Computed values

According to PBEsol + dilute-defect thermodynamics, Al3Ta (space group I4/mmm) (0.2 at% Ta above stoichiometry, D0_22 (tI8) polymorph) (remark: the same calculation in r2SCAN missed its lab check on diffusion in compounds; a lower path may exist) has an effective activation energy for Ta-vacancy-mediated diffusion in the basal plane at 300 °C (formation + migration) of 6.43 eV and an effective activation energy for divacancy-mediated diffusion in the basal plane at 300 °C (formation + migration) of 5.80 eV.